First-principles data

crystal & space group & case & method & remark & result \\
\hline
hexagonal CrNbGe & P-62m & - & r2SCAN with spin–orbit coupling & - & Nb orbital moment for magnetization along the c axis -0.004 μB; Cr orbital moment for magnetization along the c axis -0.012 μB; orbital moment per Cr atom (M ∥ a) -0.009 μB \\
monoclinic Ga2AuPt & C2/m & - & DFT (r2SCAN) & - & Pt-site Vzz -22.6 ×10²¹ V/m²; asymmetry parameter of the electric field gradient at Pt 0.08; Au-site Vzz -35.2 ×10²¹ V/m²; asymmetry parameter of the electric field gradient at Au 0.04; absolute value of the nuclear quadrupole coupling constant of gold 466 MHz; highest nuclear quadrupole resonance frequency of gold 233 MHz \\
trigonal EuNiO2H2Cl2 & P3m1 & - & r2SCAN+U & - & Curie temperature 26 K; mean-field ordering temperature 49 K; Curie-Weiss temperature θCW 43 K; magnon band width 5.7 meV; spin-wave stiffness coefficient 12 meV Å²; A_exch 0.21 pJ/m \\
monoclinic NiBaN3 & C2/m & - & HSE06 with spin–orbit coupling & - & S (undoped, highest-σ direction, 900 K) 707 uV/K; thermoelectric power of the undoped crystal along its second-best conducting axis at 900 K 260 uV/K; intrinsic Seebeck coefficient along the least conductive principal axis at 900 K -726 uV/K \\
tetragonal CrLiH4 & I41/amd & - & r2SCAN with spin–orbit coupling & - & Cr orbital moment for magnetization along the c axis -0.008 μB; orbital moment per Cr atom (M ∥ a) -0.011 μB \\
Fm-3m PbSe(110) on P-4m2 Ga2AsP(112) [zincblende (110)] & - & - & r2SCAN+rVV10 with HSE06 band edges & this method missed its lab check & valence-band edge of PbSe above that of Ga2AsP 0.20 eV; conduction-band edge of PbSe above that of Ga2AsP -1.41 eV \\
tetragonal In2PdCo & P4/mmm & - & r2SCAN with spin–orbit coupling & - & MAE per unit volume -0.10 MJ/m³; E_MAE -0.042 meV per magnetic atom \\
hexagonal RhLa2Ca & P63/mmc & - & DFT (r2SCAN) & - & net magnetization 0.0 μB/atom \\
tetragonal CuPt2ScSr & I-4m2 & - & DFT (r2SCAN) & - & Pt-site Vzz 26.6 ×10²¹ V/m²; asymmetry parameter of the electric field gradient at Pt 0.48 \\
hexagonal InScO3 & P63/mmc & free holes & r2SCAN with spin–orbit coupling & - & maximum power factor divided by relaxation time at 600 K 76 ×10¹⁰ W/(m K² s); maximum power factor divided by relaxation time at 900 K 85 ×10¹⁰ W/(m K² s) \\
monoclinic MnCd5Cl12 & C2/m & - & r2SCAN with spin–orbit coupling & - & m_orb(Mn) for M ∥ b 0.004 μB; orbital moment per Mn atom (M ∥ a) 0.004 μB \\
MgHg2Br6 & C2/m & - & r2SCAN+rVV10 & - & absolute value of the nuclear quadrupole coupling constant of mercury 353 MHz; highest nuclear quadrupole resonance frequency of mercury 178 MHz \\
orthorhombic In9Ir4Sc11 & Cmmm & - & DFT (r2SCAN) & - & Ir-site Vzz 27.1 ×10²¹ V/m²; asymmetry parameter of the electric field gradient at Ir 0.80; absolute value of the nuclear quadrupole coupling constant of iridium 535 MHz; highest nuclear quadrupole resonance frequency of iridium 294 MHz \\
hexagonal In4Ir2La3 & P-6 & - & DFT (r2SCAN) & - & asymmetry parameter of the electric field gradient at La 0.39 \\
monoclinic NiMnAs4 & P2/m & - & r2SCAN with spin–orbit coupling & - & μ_orb of Mn (spins ∥ [0.95 0 1]) 0.023 μB; μ_orb of Ni (spins ∥ [0.95 0 1]) 0.005 μB; m_orb(Mn) for M ∥ b 0.011 μB \\
orthorhombic Pt6Co5Cr & Immm & - & DFT (r2SCAN) & - & ⟨q_Bader⟩(Cr) 1.11 e; ⟨q_Bader⟩(Co) 0.55 e; ⟨q_Bader⟩(Pt) -0.65 e \\
monoclinic Bi2WO10Te2 & C2/c & - & r2SCAN+rVV10 and r2SCAN & - & electron polaron effective mass 2.4 mₑ \\
tetragonal In2Ir2CoFeHf2 & P-4m2 & - & DFT (r2SCAN) & - & number of electrons in occupied 5d states per Hf atom 3.1; Hf 5d-band center vs. EF (occupied states) -2.81 eV; number of electrons in occupied 3d states per Fe atom 6.8; Fe 3d-band center vs. EF (occupied states) -2.27 eV; number of electrons in occupied 3d states per Co atom 7.8; Co 3d-band center vs. EF (occupied states) -2.10 eV \\
monoclinic C10H8Cl2HgN2S2 & C2/c & - & r2SCAN+rVV10 & - & absolute value of the nuclear quadrupole coupling constant of mercury 299 MHz; highest nuclear quadrupole resonance frequency of mercury 151 MHz \\
hexagonal Co12Hf2P7 & P-6 & - & r2SCAN with spin–orbit coupling & - & MAE per unit volume 0.61 MJ/m³; E_MAE 0.30 meV per magnetic atom; μ₀H_K 4.3 T; hardness parameter κ 2.46; upper bound on (BH)_max 25 kJ/m³ \\
Sb4Se3S3 & Pmc21 & - & r2SCAN with spin–orbit coupling & The undoped crystal's own electrons and holes change the coefficient by 10 μV/K or more up to 10¹⁸ per cm³ at 900 K, and the second set's often at heavier doping and lower temperature too. Those values hang on the gap, and on giving electrons and holes the same relaxation time. r2SCAN usually makes a gap too narrow. HSE06 gives these bands a gap of 1.40 eV & intrinsic Sbb(600 K) 3 uV/K \\
triclinic AuBaI6 & P-1 & - & r2SCAN+rVV10 & - & absolute value of the nuclear quadrupole coupling constant of gold 135 MHz; highest nuclear quadrupole resonance frequency of gold 69.9 MHz \\
orthorhombic SnIn2Sr3 & Cmmm & - & DFT (r2SCAN) & - & universal anisotropy index A^U 1.1 \\
orthorhombic CuY2O4 & Cmce & - & DFT (r2SCAN) & - & spin-wave velocity along the slowest direction 1.2 km/s \\
Zr(PO4)F & C2/c & interstitial Zr & DD-RSH-CAM & further charges may be stable & (0/+1) charge transition level above the VBM 6.94 eV; donor ionization energy (0/+1) 1.74 eV \\
rhombohedral PdBi2CaO6 & R3 & - & DFT (r2SCAN) & - & √⟨u²⟩ per Cartesian component for Ca at 0 K 0.045 Å; √⟨u²⟩ per Cartesian component for Bi at 0 K 0.033 Å; √⟨u²⟩ per Cartesian component for Pd at 0 K 0.031 Å; √⟨u²⟩ per Cartesian component for O at 0 K 0.060 Å \\
α-titanium aluminum carbide 312 & - & - & r2SCAN0 & - & E_form -0.9 eV atom⁻¹ \\
tetragonal BeZnGe2N4 & I-4 & substitutional gadolinium on the zinc site (Gd(Zn)), μi fixed by the host's decomposition phases & r2SCAN with HSE06 band edges & - & charge-state +1 formation energy (EF at the VB maximum) 0.83 eV; charge-state 0 formation energy (EF at the VB maximum) 4.62 eV \\
Rb2AuI8 & C2/m & - & r2SCAN+rVV10 & - & absolute value of the nuclear quadrupole coupling constant of gold 217 MHz; highest nuclear quadrupole resonance frequency of gold 109 MHz \\
triclinic RhLa6Br10 & P-1 & - & r2SCAN+rVV10 & - & hole eff. mass (12° from [01−1]) 1.1 mₑ; hole eff. mass (16° from [1−1−1]) 2.1 mₑ; hole eff. mass (18° from [111]) 3.3 mₑ \\
cuprite cuprous oxide & - & substitutional manganese on the copper site (Mn(Cu)) & r2SCAN with HSE06 band edges & further charges may be stable & (0/+1) charge transition level above the VBM 1.44 eV; donor ionization energy (0/+1) 0.59 eV \\
tetragonal Au2Hf & I4/mmm & - & DFT (r2SCAN) & - & Hf-site Vzz -3.04 ×10²¹ V/m²; absolute value of the nuclear quadrupole coupling constant of hafnium 247 MHz; highest nuclear quadrupole resonance frequency of hafnium 53.0 MHz; Au-site Vzz -4.45 ×10²¹ V/m²; asymmetry parameter of the electric field gradient at Au 0.00 \\